Calculated properties

HCOOH adsorbate on the (0001) surface of α-quartz SiO₂ with a geminal silanol coverage of 9.7 per nm² (coverage 0.70 per nm², intact) was studied in RPBE-D3//r2SCAN+rVV10 (remark: the same calculation in r2SCAN+rVV10 missed its lab check), where its ΔE_ads (negative means binding) equals -0.43 eV.